## Cs2InGaSe4 (C2)
r2SCAN+D4 results
formation energy: -1.12 eV per atom

## TiPtCuAl (F-43m)
HSE results
remark: doubtful: it includes the strain energy of another functional's geometry
formation energy: -0.84 eV per atom

## PdCu2Ga (P4/mmm)
r2SCAN-L results
formation energy: -0.26 eV per atom

## BaIrGe2 (R-3m)
DFT-LDA results
formation energy: -0.57 eV per atom

## Ga3PNSb (Cm)
r2SCAN+SOC results
remark: doubtful: it includes the strain energy of another functional's geometry
formation energy: -0.09 eV per atom

## AgZnGa6 (P4/mmm)
WC results
remark: doubtful: it includes the strain energy of another functional's geometry
formation energy: 0.04 eV per atom

## InAlTe3 (Cmc21)
BEEF-vdW results
formation energy: -0.34 eV per atom

## NaRbBi2S4 (C2)
PET-OMAD-S (machine-learned potential) results
formation energy: -0.71 eV per atom

## Mg3HfTi2Ir3Ga3 (Imm2)
r²SCAN results
formation energy: -0.63 eV per atom

## TiVC (P4/nmm)
MACE-MPA-0 (machine-learned potential) results
formation energy: -0.61 eV per atom

## rhombohedral LaAlO3 (R-3c)
MACE-MPA-0 (machine-learned potential) results
formation energy: -3.47 eV per atom
lab value: formation enthalpy -1801.6 kJ/mol (perovskite, 298 K)

## Y2Pt6B (Fm-3m)
r²SCAN results
formation energy: -1.05 eV per atom